DFT results

| compound | case | functional | remark | change in adsorption energy from the clean surface (positive if weaker) [eV] |
|---|---|---|---|---|
| MoF5 on the (110) surface of molybdenum precovered with 7.1 fluorine atoms per nm² | supercell area of 1.12 nm² | RPBE//rev-vdW-DF2 | the same calculation in rev-vdW-DF2 missed its lab check on clean surfaces; the layer rearranges into a higher form than its reference, and a lower one may exist; it may split as it lands; an adsorbed state may be short-lived | 1.10 |
| Ru(dmbd)(CO)3 adsorbed on Ru(0001) precovered with 5.0 O per nm² | 1.59 nm² cell, dmbd: 2,3-dimethylbutadiene | r2SCAN+rVV10//rev-vdW-DF2 | the same calculation in rev-vdW-DF2 missed its lab check on clean surfaces; a ligand is bound by another atom than usual; an adsorbed state may be short-lived | 0.88 |
| adsorbed hydrogen atom on a rhodium (111) surface already bearing 1.9 acetylacetonate groups per square nanometer | 1.57 nm² cell, acac: acetylacetonate | optB88-vdW//rev-vdW-DF2 | the same calculation in rev-vdW-DF2 missed its lab check on clean surfaces; the clean surface's cell may differ in width | 0.10 |
| IrF6 on the (111) surface of iridium precovered with 11.6 aluminum atoms per nm² | supercell area of 1.03 nm² | RPBE//rev-vdW-DF2 | the same calculation in rev-vdW-DF2 missed its lab check on clean surfaces; the surface itself rearranges; an adsorbed state may be short-lived; it may split as it lands; the search may have missed a lower arrangement of the layer; it binds differently on the clean surface | -4.45 |
| NiCp adsorbed on Al/Ni-terminated NiAl(110) precovered with 1.8 Ni(Cp) per nm² | supercell area of 1.64 nm² | rev-vdW-DF2 | this method missed its lab check on clean surfaces; the clean surface's cell may differ in width | 0.10 |
| atomic C adsorbed on Si-terminated CoSi2(111) precovered with 3.6 CO per nm² | 1.12 nm² cell | rev-vdW-DF2 | this method missed its lab check on clean surfaces; the surface itself rearranges | 0.76 |
| SiH4 adsorbed on Ni-terminated δ-Ni2Si(100) (axes b < a < c) precovered with 1.9 (EtCp) per nm² | supercell area of 1.57 nm² | optB88-vdW//rev-vdW-DF2 | the same calculation in rev-vdW-DF2 missed its lab check on clean surfaces; it may split as it lands; the clean surface's cell may differ in width | 0.24 |
| atomic H adsorbed on Ni/Si-terminated NiSi(111) precovered with 0.6 iPr-dad per nm² | 1.54 nm² cell, iPr-dad: 1,4-diisopropyl-1,4-diazabutadiene | optB88-vdW//rev-vdW-DF2 | the same calculation in rev-vdW-DF2 missed its lab check on clean surfaces; the clean surface's cell may differ in width | 0.00 |
| adsorbed atomic H on the Si termination of C54-TiSi2(111) with Si preadsorbed at 15.4 atoms nm⁻² | supercell area of 1.82 nm² | optB88-vdW//rev-vdW-DF2 | the same calculation in rev-vdW-DF2 missed its lab check on clean surfaces; the surface itself rearranges; the layer rearranges into a lower form than its reference; the layer is metastable; the clean surface's cell may differ in width | -0.48 |
| SiH2I2 adsorbed on Si-terminated PtSi(011) (axes b < a < c) precovered with 6.3 Cl per nm² | supercell area of 1.58 nm² | r2SCAN+rVV10//rev-vdW-DF2 | the same calculation in rev-vdW-DF2 missed its lab check on clean surfaces; the surface itself rearranges; it binds differently on the clean surface | 0.30 |
| AlH3(N(CH3)3) adsorbed on Al-terminated θ-CuAl2(001) precovered with 1.1 acac per nm² | 1.83 nm² cell, acac: acetylacetonate | optB88-vdW//rev-vdW-DF2 | the same calculation in rev-vdW-DF2 missed its lab check on clean surfaces; the clean surface's cell may differ in width | 0.06 |
| Co(CO)3(NO) adsorbate on the CoSi(100) slab with mixed Co–Si termination and a pre-existing Cl adlayer of 6.8 atoms/nm² | supercell area of 1.17 nm² | RPBE//rev-vdW-DF2 | the same calculation in rev-vdW-DF2 missed its lab check on clean surfaces; the surface itself rearranges; a bond is so stretched that an adsorbate may be little more than its pieces; the layer rearranges into a higher form than its reference, and a lower one may exist; a pose with a barely broken bond is lower; an adsorbed state may be short-lived; it may split as it lands | 1.75 |
| Sc(CH3NC(CH3)NCH2) adsorbed on Al/Sc-terminated Al3Sc(111) precovered with 12.1 N per nm² | supercell area of 1.16 nm² | r2SCAN+rVV10//rev-vdW-DF2 | the same calculation in rev-vdW-DF2 missed its lab check on clean surfaces; the surface itself rearranges; the layer rearranges into a lower form than its reference; the layer has a lower arrangement that the search missed; may include a further rebuilding of the surface; it binds differently on the clean surface | -3.01 |
| adsorbed SiH2I2 on tetragonal MoSi2(112) (Si termination, 12.1 O/nm² preadsorbed) | supercell area of 1.24 nm² | optB88-vdW//rev-vdW-DF2 | the same calculation in rev-vdW-DF2 missed its lab check on clean surfaces; the surface itself rearranges; the layer has a lower arrangement that the search missed; may include a further rebuilding of the surface; it binds differently on the clean surface | -0.17 |